| Crystal | Case | Functional | Remark | Gibbs free energy change on adsorption (harmonic) at 200 °C and 10 Pa [eV] | Gibbs free energy change on adsorption (harmonic) at 300 °C and 10 Pa [eV] | Gibbs free energy change on adsorption (harmonic) at 400 °C and 10 Pa [eV] |
|---|---|---|---|---|---|---|
| N(CH3)3 adsorbed on Al/Cu-terminated η2-CuAl(001) (axes b < c < a) | - | r²SCAN+rVV10//rev-vdW-DF2 | the same calculation in rev-vdW-DF2 missed its lab check on binding energies | -0.07 | 0.18 | 0.43 |
| Al(dmap)I2 adsorbed on Al-terminated NiAl(100) | dmap: 1-dimethylamino-2-propoxide | RPBE//rev-vdW-DF2 | the same calculation in rev-vdW-DF2 missed its lab check on binding energies; some starts fell apart, so it may be short-lived | 0.29 | 0.59 | 0.89 |